[r²SCAN with spin–orbit coupling] BeCdTe2 (No. 31), conduction-band electrons: Seebeck coefficient at 900 K (doping 1e+18 per cm³) = -593 μV/K, Seebeck coefficient at 900 K (doping 1e+19 per cm³) = -398 μV/K, Seebeck coefficient at 900 K (doping 1e+20 per cm³) = -221 μV/K, Seebeck coefficient at 900 K (doping 1e+21 per cm³) = -113 μV/K
[r²SCAN+rVV10] Cd3Se2S (No. 9): vibrational free energy (50 K) = 25 meV/atom, vibrational free energy (100 K) = 18 meV/atom, vibrational free energy (200 K) = -8 meV/atom, vibrational free energy (298 K) = -45 meV/atom, vibrational free energy (600 K) = -203 meV/atom, vibrational free energy (1000 K) = -471 meV/atom
[r²SCAN] ordered TiGe1.5Si0.5 (No. 20), temperature: 600 K (remark: metallic, and in good metals electrons carry most of the heat; by r2SCAN, their part is 53 W/(m K) at 300 K; the lattice part leaves out scattering by electrons, so may be too high): lattice thermal conductivity = 4.0 W/(m K), isotopically pure lattice thermal conductivity = 4.1 W/(m K), lattice thermal conductivity in 100 nm grains = 2.7 W/(m K), lattice thermal diffusivity = 1.5 mm²/s, isochoric heat capacity = 2.64 MJ/(m³ K), heat capacity weighted anharmonic linewidth percent of frequency = 2.1
[r²SCAN] Ir2Ba3O9 (No. 167): mean phonon frequency (Ba) = 92 cm-1, mean phonon frequency (Ir) = 192 cm-1, mean phonon frequency (O) = 409 cm-1